First-principles data

HSE06 predicts that modified spinel Zn2SiO4 has a calculated direct gap Eg,dir of 4.323 eV. When Zn2SiO4 (willemite, R-3) is measured, the band gap is 5.4 eV.
PBEsol gives InGa3Sb3As7 in R3m a volume per atom of 27.3 Å³ per atom.
r2SCAN predicts that AlSnMg6 in P4/mmm (cell parameters taken from Mg6GaAl) has a C33 of 105.0 GPa, a νH of 0.279, a longitudinal wave velocity of the polycrystalline aggregate of 5.825 km s⁻¹, a polycrystalline transverse sound velocity of 3.226 km s⁻¹ and a θD^el of 392.5 K.
rMS-RPBEl gives Ti2Ag3 in I4/mmm (remark: doubtful: it includes the strain energy of another functional's geometry) a ΔHf of 0.00 eV per atom.